Simulation summary

BaWO3(SeO3) (space group P21/c, monoclinic) / DFT-r2SCAN / modulus of rigidity (G) 29.7 GPa / Young's modulus E 76.3 GPa / transverse contraction ratio 0.29 / ρ 6.14 g/cc / bulk modulus 57.8 GPa / universal elastic anisotropy index 0.47
MnPd7As2 (space group I4/mmm, tetragonal) / DFT-r2SCAN / modulus of rigidity (G) 46.7 GPa / Young's modulus E 127 GPa / transverse contraction ratio 0.36 / ρ 9.87 g/cc / bulk modulus 155 GPa / universal elastic anisotropy index 0.39
ThBi2 (space group P4/nmm, tetragonal) / r2SCAN+rVV10 / modulus of rigidity (G) 32.1 GPa / Young's modulus E 83.8 GPa / transverse contraction ratio 0.31 / ρ 11.3 g/cc / bulk modulus 71.4 GPa / universal elastic anisotropy index 1.0
Ba5Pd2Sn (space group I4/mcm) / DFT-r2SCAN / modulus of rigidity (G) 10.2 GPa / Young's modulus E 27.0 GPa / transverse contraction ratio 0.32 / ρ 5.58 g/cc / bulk modulus 24.9 GPa / universal elastic anisotropy index 0.38
Sc4Zn3Sn (space group R-3m) / DFT-r2SCAN / modulus of rigidity (G) 42.4 GPa / Young's modulus E 108 GPa / transverse contraction ratio 0.27 / ρ 5.28 g/cc / bulk modulus 79.5 GPa / universal elastic anisotropy index 2.5
MgFeO(PO4) (space group Cc, monoclinic) / r2SCAN+U / modulus of rigidity (G) 62.8 GPa / Young's modulus E 161 GPa / transverse contraction ratio 0.28 / ρ 3.60 g/cc / bulk modulus 117 GPa / universal elastic anisotropy index 0.40
Ag2ZnSnTe4 (space group I-42m, tetragonal) / r2SCAN+rVV10 / modulus of rigidity (G) 14.6 GPa / Young's modulus E 39.6 GPa / transverse contraction ratio 0.36 / ρ 5.98 g/cc / bulk modulus 46.5 GPa / universal elastic anisotropy index 0.91
LaPdAsO (space group P4/nmm) / DFT-r2SCAN / modulus of rigidity (G) 39.6 GPa / Young's modulus E 104 GPa / transverse contraction ratio 0.31 / ρ 7.45 g/cc / bulk modulus 87.9 GPa / universal elastic anisotropy index 0.51
Sr4Hf3O10 (space group I4/mmm, tetragonal) / DFT-r2SCAN / modulus of rigidity (G) 91.2 GPa / Young's modulus E 228 GPa / transverse contraction ratio 0.25 / ρ 7.05 g/cc / bulk modulus 153 GPa / universal elastic anisotropy index 0.29
TiCuGe2 (space group P4/nmm) / DFT-r2SCAN / modulus of rigidity (G) 76.3 GPa / Young's modulus E 191 GPa / transverse contraction ratio 0.25 / ρ 7.17 g/cc / bulk modulus 126 GPa / universal elastic anisotropy index 0.26
Ca2(CN2)F2 (space group P-3m1, trigonal) / DFT-r2SCAN / modulus of rigidity (G) 19.9 GPa / Young's modulus E 55.1 GPa / transverse contraction ratio 0.39 / ρ 2.66 g/cc / bulk modulus 79.5 GPa / universal elastic anisotropy index 3.5
C18H14N2O4 (space group P-1, triclinic) / r2SCAN+rVV10 / modulus of rigidity (G) 8.7 GPa / Young's modulus E 22.7 GPa / transverse contraction ratio 0.30 / ρ 1.55 g/cc / bulk modulus 13.1 GPa / universal elastic anisotropy index 32
YbAgGa2 (space group Pnma, orthorhombic) / DFT-r2SCAN / modulus of rigidity (G) 43.5 GPa / Young's modulus E 110 GPa / transverse contraction ratio 0.26 / ρ 9.11 g/cc / bulk modulus 75.7 GPa / universal elastic anisotropy index 0.13
YPTeS3 (space group P-1, triclinic) / r2SCAN+rVV10 / modulus of rigidity (G) 11.5 GPa / Young's modulus E 28.2 GPa / transverse contraction ratio 0.23 / ρ 3.56 g/cc / bulk modulus 12.4 GPa / universal elastic anisotropy index 4.8
MgZrTeO6 (space group P-31c, trigonal) / DFT-r2SCAN / modulus of rigidity (G) 59.8 GPa / Young's modulus E 154 GPa / transverse contraction ratio 0.29 / ρ 5.22 g/cc / bulk modulus 112 GPa / universal elastic anisotropy index 0.66
AgZn2MnSe4 (space group I-42m, tetragonal) / DFT-r2SCAN / modulus of rigidity (G) 15.4 GPa / Young's modulus E 42.4 GPa / transverse contraction ratio 0.38 / ρ 5.30 g/cc / bulk modulus 58.3 GPa / universal elastic anisotropy index 1.2